Computed values

We ran DFT (PBEsol) on GdSc5TeO12 (P1) and found that its longitudinal acoustic velocity (polycrystalline average) is 7.107 km s⁻¹, its aggregate shear-wave velocity V_S is 3.790 km s⁻¹ and its Debye temperature from elastic constants is 555.1 K.